Computed values

| formula | case | theory | remark | result |
|---|---|---|---|---|
| B- and P-doped silica glass with B:P:Si = 3:2:14 (simulated as Si₂₈B₆P₄O₇₅) | reaction B-O + NH3 → B-NH2 + H-O of one molecule with one B-O bond, single typical bond, r = 1.35 Å, nearest neighbors 3 O for the attacked B and 1 B + 1 Si for the leaving O, θ = 149° at that O, molecule alongside but not yet reacted | r²SCAN+rVV10 | the glass is a bond-switching model; other bonds change too | distance from the attacked B to the leaving O 1.36 Å; distance from the attacked B to the molecule's N 3.29 Å; distance from the molecule's N to the transferred H 1.02 Å; distance from the leaving O to the transferred H 3.87 Å |
| borosilicate glass (BSG) with 4 B atoms per 15 Si atoms (Si₃₀B₈O₇₂ cell) | reaction B-O + HF → B-F + H-O of one molecule with one B-O bond, at one 1.37 Å bond picked for a low transition state, with the attacked B bonded to 3 O, and the leaving O to 1 B and 1 Si at an angle of 124° to the bond, in the product | r²SCAN+rVV10 | the glass is a bond-switching model | distance from the attacked B to the leaving O 2.40 Å; distance from the attacked B to the molecule's F 1.35 Å; distance from the molecule's F to the transferred H 2.42 Å; distance from the leaving O to the transferred H 0.97 Å |